DFT results

Task: estimate the PBE result for Cs2ZrWCl6 (P-3m1).
Answer: ρ 4.270 g cm⁻³, average nearest-neighbour interatomic distance 2.765 angstrom, a 7.936 angstrom, unit cell dimension c 5.373 angstrom and avg. NN distance at the Zr site (8 neighbors) 2.652 angstrom

Task: estimate the PBEsol result for PtCu$_2$Al$_6$ intermetallic (P$\bar{3}$m1).
Answer: ρ 5.498 g cm⁻³, average nearest-neighbour interatomic distance 2.498 angstrom, a 4.086 angstrom, unit cell dimension c 10.11 angstrom and avg. NN distance at the Pt site (8 neighbors) 2.542 angstrom